Simulation summary

BaLa2Ru2Ge2O (P4/nmm) was studied in r²SCAN, where its volume equals 22.4 Å³ per atom. the LaSb<sub>3</sub>S<sub>6</sub> (100) surface (P2<sub>1</sub>/m) was studied in r²SCAN+rVV10, where its surface energy per unit area equals 0.28 J m⁻². Ca<sub>4</sub>Ta<sub>2</sub>O<sub>9</sub> (P-3c1) was studied in r²SCAN, where its volume equals 13.4 Å³ per atom. Within r²SCAN+rVV10, ordered AlSb<sub>0.2</sub>As<sub>0.8</sub> (I-4) is found to have a volume of 23.9 Å³ per atom. Nb2SnB3 (Cmmm) was studied in r²SCAN, where its elastic shear modulus equals 85 GPa and its modulus of elasticity equals 217 GPa. Within MS2, an interstitial O atom in Nb<sub>5</sub>Ge<sub>3</sub> (I4/mcm) is found to have a Δμ<sub>tot</sub> of the cell upon incorporation of a single O atom of 0.00 μB. Within r²SCAN+U, a neutral O vacancy in Na<sub>2</sub>Mn<sub>2</sub>Si<sub>2</sub>O<sub>7</sub> (P2<sub>1</sub>/c) is found to have a vacancy-induced change in total magnetic moment of 0.00 μB. Within r²SCAN+rVV10, LiSr<sub>2</sub>BiTe (P6<sub>3</sub>/mmc) is found to have a crystallographic density D<sub>x</sub> of 5.33 g/cc, a decomposition energy ΔE<sub>d</sub> (compound minus competing phases) of 14 meV atom⁻¹ and a cohesive energy (E<sub>coh</sub>) of 3.52 eV/atom. Within r²SCAN, the (001) surface plane of kirchhoffite (CsSi<sub>2</sub>BO<sub>6</sub>) is found to have a surface energy per unit area of 0.73 J m⁻². Sc<sub>2</sub>SiTe (Cmcm) was studied in r²SCAN, where its E<sub>f</sub> equals -1.09 eV/atom. Within r²SCAN+rVV10, GeSeS (P2<sub>1</sub>/c) is found to have a B<sub>0</sub> of 16 GPa. Lu<sub>3</sub>Mg<sub>2</sub>GaGe<sub>2</sub>O<sub>12</sub> (I4<sub>1</sub>/acd) was studied in r²SCAN, where its elastic shear modulus equals 87 GPa and its modulus of elasticity equals 221 GPa. KSc<sub>12</sub>Mg<sub>12</sub>B<sub>42</sub> (P6/mmm) was studied in r²SCAN+rVV10, where its volume equals 11.8 Å³ per atom. The (10-14) surface of MgZrO3 (R3c) was studied in r²SCAN, where its surface energy per unit area equals 1.75 J m⁻². NaNi<sub>2</sub>AlO<sub>6</sub> (Pnma) was studied in r²SCAN+U+rVV10, where its computed band gap equals 1.07 eV. Within r²SCAN+U, La<sub>3</sub>Bi<sub>5</sub>O<sub>12</sub> (P-1) is found to have an E<sub>f</sub> of -2.31 eV/atom.